Computed values

We ran r2SCAN+rVV10 on C20H14CdO10 (#2) and found that its elastic tensor component C24 is 0.1 GPa, its elastic tensor component C25 is -2.6 GPa, its elastic tensor component C26 is 4.1 GPa, its elastic tensor component C34 is -6.6 GPa, its elastic tensor component C35 is -12.0 GPa and its elastic tensor component C36 is 5.8 GPa.
When MnSnVF6 (P-31c) is calculated with HSE, the computed smallest direct gap is 3.07 eV and the computed band gap including spin-orbit coupling is 2.89 eV.
When C10H14O3S2 (P21) is calculated with r2SCAN+rVV10, the 2p orbital population per C atom (occupied states) is 2.9, the VBM-referenced center of mass of the occupied C 2p partial DOS is -5.30 eV, the 1s orbital population per H atom (occupied states) is 0.6, the VBM-referenced center of mass of the occupied H 1s partial DOS is -5.83 eV, the 2p orbital population per O atom (occupied states) is 4.8 and the VBM-referenced center of mass of the occupied O 2p partial DOS is -3.66 eV.
When EuMn2O3 (#164) is calculated with r2SCAN+U, the real dielectric function ε1(633 nm) is 3.7 and the optical dielectric constant (imaginary part, 633 nm) is 1.3.